Formula  Space group  Case  Method  Remark  Result
YCuSe2  P3m1  -  r²SCAN+rVV10  -  ΔE_f -1.42 eV/atom
CoNi₂Zn  Fm3̄m, cubic  -  r2SCAN  -  G 51 GPa; Young's modulus 141 GPa
Ba3Cu2Ga  P3m1  -  r2SCAN  -  mean atomic volume 36.8 Å^3/atom
AgNiPd₃Se₄(102̄) slab  P2₁, monoclinic  spin-restricted  r2SCAN  -  vacuum work function 5.13 eV
KTlBr₄(101) slab  I4₁/a, tetragonal  -  r²SCAN+rVV10  -  specific surface energy 0.19 J/m2
TaCO₄  R3̄m, rhombohedral  -  r²SCAN+rVV10  -  mean atomic volume 14.8 Å^3/atom
ScMoO₂  C2/c, monoclinic  -  r²SCAN+U  -  largest site-resolved magnetic moment 2.13 μ_B; volume magnetization μ_0M 0.00 T; magnetic energy difference ΔE = E_other − E_FM (lowest-energy other order) -567 meV per magnetic atom
CaSiN2  Cmce  -  r2SCAN  -  ΔE_f -1.38 eV/atom
MnRu₃Si₄  R3, rhombohedral  -  r2SCAN  -  ΔE_f -0.59 eV/atom
Sc₂WMn₆  I4₁/amd, tetragonal  -  r2SCAN  -  K_0 75 GPa
WOSe  P312, trigonal  -  r²SCAN+rVV10  -  mean atomic volume 16.5 Å^3/atom
GaTiTaO₆  P4₂nm, tetragonal  -  r²SCANh  -  calculated bandgap energy 3.26 eV
layered LiTiO₂  R3̄m, rhombohedral  -  r2SCAN  the magnetic order is undecided  net magnetic moment μ 0.00 μB per atom
ZrB₂P₂  P6̄m2, hexagonal  -  r2SCAN  -  ΔE_f -0.32 eV/atom
Hf6FeAl2  P-62m  -  r2SCAN  -  K_0 117 GPa
ZrFeBi  F-43m  -  PBEsol  -  density ρ 9.91 g/cm3; energy relative to the most stable decomposition products 153 meV atom⁻¹; total density of states (TDOS) at E_F 0.80 per eV per atom